Calculations on triclinic C9H6N6 (space group P-1, No. 2) with r²SCAN+rVV10 shifted to the HSE06 gap yield a refractive index extrapolated to infinite wavelength of 1.87, an optical dielectric constant of 3.48, a real refractive index (589 nm) of 1.93, a Δn(λ → ∞) of 0.521, an optical birefringence at 589 nm of 0.587 and an Abbe number (νd) of 19.

Calculations on triclinic Ga2Sc13 (space group P-1, No. 2) with DFT (r2SCAN) yield a distance between the nearest scandium and gallium atoms of 2.78 angstrom and a closest Sc–Sc contact distance of 3.01 angstrom.

Calculations on rhombohedral AgSrF6 (space group R-3m, No. 166) with DFT (r2SCAN) yield a R(450 nm) of 30 %, a R(550 nm) of 19 %, a R(633 nm) of 14 % and a R(650 nm) of 13 %.

With DFT (r2SCAN), we obtain for Pd7Bi2 (space group P42/mnm) a number of electrons in occupied 4d states per Pd atom of 9.4, a Pd 4d-band center vs. EF (occupied states) of -2.55 eV, a number of electrons in occupied 6s states per Bi atom of 1.7, a Bi 6s-band center vs. EF (occupied states) of -11.27 eV, a number of electrons in occupied 6p states per Bi atom of 3.0 and a Bi 6p-band center vs. EF (occupied states) of -4.30 eV.

Calculations on monoclinic CaSiP2 (space group C2/c, No. 15) with hybrid DFT (HSE06) yield a computed Eg^dir of 1.68 eV and a computed E_gap with SO coupling of 1.64 eV.

With DFT (r2SCAN), we obtain for triclinic Ag5Ca2F12 (space group P-1, No. 2) a valence band edge splitting ΔEv between spin channels of 0.17 eV and a width of the fully spin-polarized energy window above the CBM of 0.01 eV.

With r²SCAN+rVV10, we obtain for PaBr4F (space group I4/m) a principal EFG component Vzz at the F site of 6.13 ×10²¹ V/m² and an asymmetry parameter η of the F EFG tensor of 0.00.

Calculations on orthorhombic ZnNb3C (space group Cmcm, No. 63) with DFT (r2SCAN) (remark: metallic, and in good metals electrons carry most of the heat) yield a K/G of 2.16, a compressional wave velocity of 6.33 km s⁻¹, a transverse speed of sound of 3.39 km s⁻¹, an average sound velocity of 3.78 km s⁻¹, a ΘD of 458 K and a minimum lattice thermal conductivity κ_min of 1.2 W m⁻¹ K⁻¹.

Calculations on cubic PdCo7 (space group Fm-3m, No. 225) with DFT (r2SCAN) yield a bulk elastic modulus of 202 GPa.

Calculations on Ca2SnBi2 (space group P63/mmc) with r²SCAN+rVV10 yield a number of electrons in occupied 5s states per Sn atom of 1.7, a Sn 5s-band center vs. EF (occupied states) of -7.06 eV, a number of electrons in occupied 5p states per Sn atom of 2.7, a number of electrons in occupied 6s states per Bi atom of 1.8, a Bi 6s-band center vs. EF (occupied states) of -10.88 eV and a number of electrons in occupied 6p states per Bi atom of 4.2.

With DFT (r2SCAN), we obtain for cubic K5C3N6 (space group Im-3m, No. 229) an avg. Bader charge (K) of 0.84 e, an avg. Bader charge (C) of 1.64 e and an avg. Bader charge (N) of -1.52 e.

Calculations on trigonal Mo2VInO8 (space group P-3m1, No. 164) with r²SCAN+U shifted to the HSE06 gap yield a refractive index perpendicular to the c axis at 589 nm of 2.14 and a refractive index nc at 589 nm of 2.11.